First-principles data

When the second transition state in the aqueous oxidation of the Si-Sb bond of SiH2(OH)-SbH2 (a cluster model of antimony-doped silicon) by H2O2 with F⁻ (3 further explicit waters, etchant at 1 mol/L, its parts already together, multistep oxidation; at this point: Si-Sb breaks) is calculated with B3LYP-D4/C-PCM (remark: the vibrations don't confirm a saddle), the internuclear distance of the scissile Si–Sb bond to the leaving group is 3.753 Å and the magnitude of the imaginary frequency ν‡ is 30 cm⁻¹.